Calculated properties

Compound  System  Functional  Remark  ΔE_removal at the most favorable site found, with any ligands drawn from the surface [eV]
Si(100)-(2×1):H (one H on each dimer atom) with 6.8 H per nm² replaced by Cl  removal of one surface atom as SiCl2(g), surface unit cell of 1.18 nm²  r2SCAN+rVV10  not checked against measurements; an upper bound  5.60